Calculated properties

Calculations on MoOI2 adsorbed on Mo(110) with an O precoverage of 8.0 nm⁻² (lateral cell area: 1.12 nm²) with rev-vdW-DF2 (remark: this method missed its lab check on clean surfaces; the layer rearranges into a higher form than its reference, and a lower one may exist; an adsorbed state may be short-lived) yield a ΔE_ads relative to the clean surface (positive = weaker adsorption) of 1.64 eV.